Calculated properties

## orthorhombic AgAu₂Cd₂MgY₃ (space group Ama2)
GGA-PBEsol results
calculated band gap: 0.00 eV

## rhombohedral CoPd₂PtTe₆ (space group R3̄)
GGA-PBEsol results
formation energy: -0.30 eV/atom

## orthorhombic NbPdSi (space group Pnma), (010) in-plane biaxial strain of -2.4%
HSEsol+SOC results
remark: doubtful: the average over energy may be far from the value at the Fermi level itself, and can even change the other way
density of states within about 0.4 eV of the Fermi level: 0.415 states/eV per atom

## MgPd5Al4 (space group P4/mmm), -2% biaxial strain in the (100) plane
OFR2 results
remark: doubtful
energy relative to the unstrained cell: 5.052 meV/atom

## tetragonal Au₃LaLi₂ (space group P4/mmm)
GGA-PBEsol results
lattice constant a: 3.328 Å
lattice constant c: 9.862 Å
density: 11.31 g/cm³
mean distance to the nearest neighbour: 2.811 Å

## rhombohedral Al₂Co₂Ti (space group R3m), -3% strain along [0001], no Poisson relaxation
PET-OMat-S (machine-learned potential) results
energy relative to the unstrained cell: 9.982 meV/atom
uniaxial stress, positive in tension: -8.204 GPa

## orthorhombic CCr₂P₄Ti₂Zr (space group Imm2)
MS-PBEl results
net magnetic moment: 0.58 μB/atom

## tetragonal AlCCrNi₂ (space group P4/mmm)
PET-OMat-S (machine-learned potential) results
formation energy: -0.18 eV/atom